DFT results

Q: What does r2SCAN give for FeAl [Pm-3m] (tensile loading in the [100] direction, uniaxial stress state) (remark: a lower, probably false magnetic state was set aside; run without spin, though a magnetic state lies lower at the highest stress; past the first instability in r2SCAN)?
A: The distance between the Fe-Fe neighbours that the load stretches most (at 7.5% tensile strain) is 3.053 Å, the distance between the Fe-Fe neighbours that the load stretches most (at 10% tensile strain) is 3.124 Å, the distance between the Fe-Fe neighbours that the load stretches most (at 12.5% tensile strain) is 3.195 Å, the distance between the Fe-Fe neighbours that the load stretches most (at 15% tensile strain) is 3.266 Å, the distance between the Fe-Fe neighbours that the load stretches most (at 17.5% tensile strain) is 3.337 Å and the distance between the Fe-Fe neighbours that the load stretches most (at 20% tensile strain) is 3.408 Å.

Task: estimate the harmonic transition-state theory on optB88-vdW//rev-vdW-DF2 result for the reaction HCOOH* → COOH* + H* on Rh(211) precovered with 2.8 CH2CHCH2 per nm² (1.07 nm² cell) (remark: the same calculation in rev-vdW-DF2 missed its lab check on clean surfaces' barriers; the layer rearranges into a higher form than its reference, and a lower one may exist; any barrier to entering the layer is left out).
Answer: log10 of the reaction probability per collision from the gas (300 °C, if the layer doesn't block it) -0.9

Q: What does ωB97M-V//ωB97X-D3(BJ) give for the gas-phase dissociative electron attachment e⁻ + ScCl2(NMe2) → ScCl2⁻ + NMe2 (remark: not checked against measurements)?
A: The thermochemical threshold energy at 0 K is 2.25 eV.

Task: estimate the rev-vdW-DF2 result for N2H4 adsorbed on Mo(110) precovered with 1.1 PhMe per nm² (simulation cell of 1.75 nm² in the surface plane).
Answer: net Bader charge on the adsorbate 0.00 e, work function change on adsorption -0.55 eV and highest harmonic wavenumber of the adsorbate 3327 cm-1

Q: What does ωB97M-V/SMD//B3LYP-D4 give for the third transition state in the aqueous cleavage of the Si-O bond of Si(OH)3-OSi(OSiH3)3 (a cluster model of SiO2) by HF2⁻ (3 further explicit waters, etchant at 1 mol/L, associative path; at this point: Si-O breaks)?
A: The Si-O Wiberg bond order (bond to the leaving group) is 0.23, the intrinsic atomic orbital charge on the central Si is 1.94 e and the intrinsic atomic orbital charge on the leaving O is -0.88 e.

Q: What does r2SCAN with HSE06 band edges + a polaron self-interaction correction give for B on Ga's site in beta-Ga2O3 [C2/m] (on the 4i site with 4 O neighbours at a mean 1.85 Å) (remark: such peaks were too low in GaN)?
A: The emission peak if radiative (electron capture at charge +1) is 1.91 eV.

Task: estimate the HSE06 on r2SCAN geometries result for BN in the cubic F-43m structure with 3.12% of the N atoms replaced by C (2.7×10²¹ cm⁻³) (neutral dopant in a -43m configuration, repeated periodically, cell clamped at the dopant-free r2SCAN lattice, SO coupling ignored) (remark: not checked against measurements; another form is close in energy, and other methods may prefer it).
Answer: Fermi level below the valence band edge (undoped host with as many holes in rigid bands) 0.330 eV and density of states at the Fermi level (undoped host with as many holes in rigid bands) 1.2e+22 per eV per cm³

Task: estimate the r2SCAN+rVV10 result for the reaction O-In(acac)2* + H2O → O-In(OH)(acac)* + Hacac (co-reactant's ligand exchange; following O-H* + In(acac)3 → O-In(acac)2* + Hacac; the grafted In is bonded to one O and one OH of the surface) on hydroxylated rutile SnO2(110) (4.7 terminal OH nm⁻², 4.7 bridging OH nm⁻²) (1.29 nm² slab cell) (remark: this method missed its lab check on barriers; a higher saddle may lie on the way; other bonds change too; sensitive to the slab's thickness).
Answer: reverse barrier (from the adsorbed products) 0.53 eV and overall barrier (largest rise from any state to a later one, desorption included) 1.37 eV

Task: estimate the HSE06 ΔSCF on r2SCAN+rVV10 geometries result for a C atom (in a molecule with no bond to the surface; bonded to 3 H and C; one of 6 alike) of intact adsorbed W(NtBu)2(NMe2)2 on hydroxylated α-Al2O3(0001), with 15.3 bridging OH per nm² (coverage 0.73 per nm²) (remark: its lab check passed, but had no case like this).
Answer: core-level C 1s binding energy (from the vacuum level of the adsorbate-free surface, calibrated to one measured line) 289.12 eV

Task: estimate the HSE06 on r2SCAN geometries result for a Ga atom (bonded to 4 O at 1.82 to 1.85 Å) in amorphous multicomponent oxide with In, Ga and Zn cations in a mole ratio of 2:3:1 (defect-free, melt-quenched sample 4) (remark: such values missed their lab check; a learned potential made the glass).
Answer: quadrupole coupling C_Q of ⁷¹Ga -5.7 MHz

Q: What does RPBE//rev-vdW-DF2 give for SiI3CH3(ads) → CH3(ads) + SiI3(ads) on C54-TiSi2(131), Si/Ti-terminated, Miller indices referred to axes a < b < c (remark: an adsorbate has partly split; it probably has a faster way to split; only an estimate, as no saddle converged)?
A: The activation barrier from the adsorbed reactant is 0.65 eV.

Q: What does DD-RSH-CAM give for rhodium substituting for cadmium (Rh_Cd) in cubic CdTe (remark: spin-orbit coupling matters here, and is left out; may be too deep; less sure for a partly filled d or f shell)?
A: The transition level above valence band (0/-1) is 1.40 eV and the transition level below conduction band (0/-1) is 0.57 eV.

Task: estimate the r2SCAN result for a self-supporting film (orientation (001), thickness 1.1 nm) of ZrSi2 [Cmcm] (6 atomic layers thick, [100] transport at 300 K, states projected onto atom-centered spheres).
Answer: share of the ballistic conductance (layer 1 from the top, Zr/Si) 18.6 %, share of the ballistic conductance (layer 2 from the top, Zr/Si) 15.7 % and share of the ballistic conductance (layer 3 from the top, Zr/Si) 15.7 %

Task: estimate the LAK on r2SCAN geometries result for an O atom (bonded to 2 In and 1 Ga; 2.05 Å from the defect) at interstitial H (charge -1; as a hydroxyl; nearest metals Zn at 2.4 Å, Zn at 2.4 Å, Ga at 2.8 Å, In at 2.9 Å and Ga at 3.0 Å) in amorphous multicomponent oxide with In, Ga and Zn cations in a mole ratio of 2:1:1 (remark: such values missed their lab check; a learned potential made the glass; it may ionize in a larger cell; metals trap two of the electrons, and in HSE06 such forms are almost never as stable as charge +1).
Answer: quadrupole coupling C_Q of ¹⁷O 3.52 MHz

Task: estimate the DD-PBE0 on r2SCAN geometries result for an added W atom in a-GeS2 (q = +3 e, Fermi level in mid-gap, arithmetic mean over the global-minimum sites of the cells) (remark: not checked against measurements; a learned potential made the glass; charge or spin leaves the guest in some cells; the guest binds to a flaw of the glass in some cells).
Answer: solution energy (against a free W atom) -4.84 eV

Q: What does PBEsol on rescaled r2SCAN geometries give for Br at a vacancy trap site in W [Pm-3n] (energetically most favorable W site, Br adjacent to 10 W) (remark: not checked against measurements)?
A: The binding energy of interstitial Br to the vacancy (positive if they attract, without zero-point energy) is 7.89 eV and the binding energy of interstitial Br to the vacancy (positive if they attract, with zero-point energy from r2SCAN) is 7.92 eV.